Crystal  Case  Functional  Remark  Eb (positive if bound) vs. interstitial H 4.7 Å into amorphous InGaZnO4, EF at the valence band maximum of amorphous InGaZnO4 [eV]  E_bind (> 0 if bound) relative to interstitial H 4.7 Å into amorphous InGaZnO4, EF at mid-gap (a-InGaZnO4) [eV]
near-interface N_O plus H in an a-Al2O3/a-InGaZnO4 stack  z = 6.5 Å into amorphous InGaZnO4, with z = 0 at interface 1  HSE06  one site in one model; includes a wider rearrangement of the stack; an unsure charge correction; its depth differs with its charge; the passivant doesn't stay bonded at the defect; not checked against measurements  -0.95  -0.95